Compound & Space group & Theory & E$_{form}$ [eV per atom] & lab value \\
\hline
CuF$_4$Mn & P$\bar{1}$ & r2SCAN+rVV10 & -2.38 & - \\
Cl$_2$H$_3$NS$_2$ & P1 & r2SCAN+D4 & -0.36 & - \\
As$_2$FeLaNi & I$\bar{4}$m2 & r2SCAN & -0.81 & - \\
Cl$_5$Mn$_4$N & C2/m & r2SCAN+U+rVV10 & -1.28 & - \\
NiMnSe2 & R3m & r2SCAN & -0.52 & - \\
ZrCo2Be & Fm-3m & r2SCAN & -0.14 & - \\
HgZn2Cl6 & P1 & r2SCAN+rVV10 & -1.20 & - \\
PSU$_2$ & R$\bar{3}$m & r2SCAN+rVV10 & -1.53 & - \\
F$_4$SW & I4mm & r2SCAN+U+rVV10 & -2.18 & - \\
GeKLaSe$_4$ & P2$_1$ & r2SCAN & -1.39 & - \\
AgScSn & P6$_3$mc & r2SCAN & -0.50 & - \\
rock-salt vanadium(IV) carbide & Fm$\bar{3}$m & r2SCAN & -0.53 & formation enthalpy = -24.35 kcal/mol (298 K, sample of questionable purity and stoichiometry, combustion calorimetry) \\